Computed values

formula  space group  case  theory  remark  transverse orbital magnetoresistance Δρ/ρ (averaged over three axes, with field times mean free path at 100 T nm) [%]  transverse orbital magnetoresistance Δρ/ρ (averaged over three axes, with field times mean free path at 1000 T nm) [%]  longitudinal orbital magnetoresistance Δρ/ρ (averaged over three axes, with field times mean free path at 100 T nm) [%]  longitudinal orbital magnetoresistance Δρ/ρ (averaged over three axes, with field times mean free path at 1000 T nm) [%]
KCu4Se3  P4/mmm  r2SCAN structure  LAK + Boltzmann transport with a constant mean free path  not checked against measurements  0.94  40  0.32  4.8